DFT results

SrCu2P (space group I-4m2, tetragonal) was studied in PET-OMat-S (machine-learned potential) (remark: without LO-TO splitting), where its ω_max(Γ) equals 308 cm⁻¹.